{"formula": "amorphous gallium zinc oxide with an atomic Ga:Zn ratio of 1:2", "case": "Zn atom (bonded to 4 O; 3.48 Å from the defect) at an O vacancy (charge 0; the missing O was bonded to 4 Zn; nearest metals Zn at 1.5 Å, Zn at 1.5 Å, Zn at 1.8 Å, Ga at 2.9 Å and Zn at 3.0 Å)", "xc": "LAK on r2SCAN geometries", "remark": "such values missed their lab check; a learned potential made the glass", "zinc-67 quadrupolar coupling C_Q [MHz]": 17.2}
{"formula": "amorphous multicomponent oxide with In, Ga and Zn cations in a mole ratio of 1:3:6", "case": "Zn atom (bonded to 3 O and 1 H; to 3 O without the defect; 1.75 Å from the defect) at interstitial H (charge -1; as H on metal; nearest metals Zn at 1.7 Å, Zn at 1.7 Å, Zn at 2.9 Å, Ga at 3.0 Å and Zn at 3.3 Å)", "xc": "HSE06 on r2SCAN geometries", "remark": "such values missed their lab check; a learned potential made the glass; usually not the lowest form at this charge; includes a lasting rearrangement of the glass", "zinc-67 quadrupolar coupling C_Q [MHz]": 40.9}
{"formula": "amorphous multicomponent oxide with In, Ga and Zn cations in a mole ratio of 1:1:4", "case": "Zn atom (bonded to 4 O; 3.86 Å from the defect) at an O vacancy holding two H (charge 0; as two H on metals; the missing O was bonded to 1 In and 3 Zn; nearest metals Zn at 1.9 Å, Zn at 2.1 Å, Zn at 2.3 Å, In at 2.6 Å and Zn at 3.1 Å)", "xc": "HSE06 on r2SCAN geometries", "remark": "such values missed their lab check; a learned potential made the glass", "zinc-67 quadrupolar coupling C_Q [MHz]": -24.9}
{"formula": "amorphous InGaZnO4 (cooled at 270 K/ps)", "case": "Zn atom (with a share of the trapped electrons; neighbours O at 2.02, 2.04 and 2.19 Å; nearest metal Ga at 2.64 Å; 1.73 Å from the defect) at an O vacancy (charge 0; the missing O was bonded to 1 In, 2 Ga and 1 Zn; nearest metals Ga at 1.5 Å, Zn at 1.7 Å, Ga at 2.4 Å, In at 2.5 Å and In at 3.5 Å)", "xc": "r2SCAN", "remark": "such values missed their lab check; a learned potential made the glass", "zinc-67 quadrupolar coupling C_Q [MHz]": 19.0, "electric-field-gradient (EFG) asymmetry η": 0.45}
{"formula": "amorphous In-Ga-Zn oxide (In:Ga:Zn = 2:1:1)", "case": "Zn atom (bonded to 4 O; 3.72 Å from the defect) at an O vacancy (charge +2; the missing O was bonded to 2 In and 1 Ga; nearest metals In at 2.2 Å, Ga at 2.7 Å, Zn at 2.7 Å, In at 2.7 Å and Zn at 3.0 Å)", "xc": "r2SCAN", "remark": "such values missed their lab check; a learned potential made the glass", "zinc-67 quadrupolar coupling C_Q [MHz]": 19.2, "electric-field-gradient (EFG) asymmetry η": 0.85}
{"formula": "amorphous indium zinc oxide with an atomic In:Zn ratio of 1:2", "case": "Zn atom (bonded to 4 O; 3.47 Å from the defect) at an O vacancy (charge 0; the missing O was bonded to 1 In and 3 Zn; nearest metals In at 1.3 Å, Zn at 1.7 Å, Zn at 2.4 Å, Zn at 2.6 Å and Zn at 3.5 Å)", "xc": "LAK on r2SCAN geometries", "remark": "such values missed their lab check; a learned potential made the glass; the sign means little, as η is near 1", "zinc-67 quadrupolar coupling C_Q [MHz]": 23.9}
{"formula": "amorphous multicomponent oxide with In, Ga and Zn cations in a mole ratio of 4:2:3", "case": "Zn atom (bonded to 3 O and 1 H; to 4 O without the defect; 1.82 Å from the defect) at an O vacancy holding one H (charge +1; as H on metal; the missing O was bonded to 2 In and 2 Zn; nearest metals Zn at 1.8 Å, Zn at 1.9 Å, In at 2.0 Å, In at 2.6 Å and In at 3.7 Å)", "xc": "r2SCAN", "remark": "such values missed their lab check; a learned potential made the glass", "zinc-67 quadrupolar coupling C_Q [MHz]": 21.5, "electric-field-gradient (EFG) asymmetry η": 0.77}
{"formula": "amorphous indium zinc oxide with an atomic In:Zn ratio of 1:3", "case": "Zn atom (bonded to 4 O at 1.89 to 2.04 Å) (the lower in coupling of 2 such), defect-free, melt-quenched sample 3", "xc": "r2SCAN with semicore states", "remark": "such values missed their lab check; a learned potential made the glass", "zinc-67 quadrupolar coupling C_Q [MHz]": -27.1}
{"formula": "amorphous multicomponent oxide with In, Ga and Zn cations in a mole ratio of 5:1:3", "case": "Zn atom (bonded to 4 O at 1.91 to 2.21 Å), defect-free, melt-quenched sample 1", "xc": "LAK on r2SCAN geometries", "remark": "such values missed their lab check; a learned potential made the glass", "zinc-67 quadrupolar coupling C_Q [MHz]": -27.3}
{"formula": "amorphous multicomponent oxide with In, Ga and Zn cations in a mole ratio of 3:1:1", "case": "Zn atom (bonded to 4 O; 3.79 Å from the defect) at an O vacancy (charge 0; the missing O was bonded to 3 In and 1 Ga; nearest metals Ga at 1.6 Å, In at 1.8 Å, In at 2.4 Å, In at 2.7 Å and In at 3.4 Å)", "xc": "HSE06 on r2SCAN geometries", "remark": "such values missed their lab check; a learned potential made the glass", "zinc-67 quadrupolar coupling C_Q [MHz]": -32.3}
{"formula": "amorphous multicomponent oxide with In, Ga and Zn cations in a mole ratio of 2:1:2", "case": "Zn atom (bonded to 4 O; 3.22 Å from the defect) at interstitial H (charge -1; as H on metal; nearest metals In at 1.8 Å, Zn at 1.8 Å, In at 3.0 Å, Zn at 3.1 Å and Zn at 3.2 Å)", "xc": "LAK on r2SCAN geometries", "remark": "such values missed their lab check; a learned potential made the glass; usually not the lowest form at this charge; the sign means little, as η is near 1", "zinc-67 quadrupolar coupling C_Q [MHz]": 22.1}
{"formula": "amorphous indium zinc oxide with an atomic In:Zn ratio of 1:1", "case": "Zn atom (bonded to 4 O; 3.13 Å from the defect) at an O vacancy (charge 0; the missing O was bonded to 4 In; nearest metals In at 1.7 Å, In at 2.2 Å, In at 2.3 Å, In at 2.6 Å and Zn at 3.1 Å)", "xc": "r2SCAN", "remark": "such values missed their lab check; a learned potential made the glass; includes a lasting rearrangement of the glass", "zinc-67 quadrupolar coupling C_Q [MHz]": 15.8, "electric-field-gradient (EFG) asymmetry η": 0.16}
{"formula": "amorphous multicomponent oxide with In, Ga and Zn cations in a mole ratio of 3:2:1", "case": "Zn atom (bonded to 4 O; 3.75 Å from the defect) at an O vacancy holding one H (charge +1; as H on metal; the missing O was bonded to 3 In and 1 Ga; nearest metals Ga at 2.1 Å, In at 2.2 Å, In at 2.3 Å, In at 2.6 Å and Zn at 3.6 Å)", "xc": "LAK on r2SCAN geometries", "remark": "such values missed their lab check; a learned potential made the glass", "zinc-67 quadrupolar coupling C_Q [MHz]": 25.2}
{"formula": "amorphous indium zinc oxide with an atomic In:Zn ratio of 1:5", "case": "Zn atom (bonded to 4 O; 2.94 Å from the defect) at an O vacancy (charge +2; the missing O was bonded to 4 Zn; nearest metals Zn at 1.9 Å, Zn at 2.0 Å, Zn at 2.1 Å, Zn at 2.5 Å and Zn at 2.9 Å)", "xc": "r2SCAN", "remark": "such values missed their lab check; a learned potential made the glass", "zinc-67 quadrupolar coupling C_Q [MHz]": 17.3, "electric-field-gradient (EFG) asymmetry η": 0.38}
{"formula": "amorphous multicomponent oxide with In, Ga and Zn cations in a mole ratio of 1:1:2", "case": "Zn atom (bonded to 4 O; 3.41 Å from the defect) at an O vacancy holding two H (charge +2; as one H on metal and a hydroxyl; the missing O was bonded to 3 In and 1 Zn; nearest metals Zn at 1.9 Å, In at 2.0 Å, In at 2.3 Å, In at 2.9 Å and Zn at 3.7 Å)", "xc": "HSE06 on r2SCAN geometries", "remark": "such values missed their lab check; a learned potential made the glass", "zinc-67 quadrupolar coupling C_Q [MHz]": -13.3}
{"formula": "amorphous In-Ga-Zn oxide (In:Ga:Zn = 5:1:6)", "case": "Zn atom (neighbours O at 1.87, 1.89 and 1.99 Å; nearest metal Zn at 2.66 Å; 2.62 Å from the defect) at an O vacancy (charge +2; the missing O was bonded to 2 In and 2 Zn; nearest metals In at 2.5 Å, Zn at 2.6 Å, Zn at 2.6 Å, Zn at 2.6 Å and In at 2.7 Å)", "xc": "HSE06 on r2SCAN geometries", "remark": "such values missed their lab check; a learned potential made the glass", "zinc-67 quadrupolar coupling C_Q [MHz]": 48.4, "electric-field-gradient (EFG) asymmetry η": 0.62}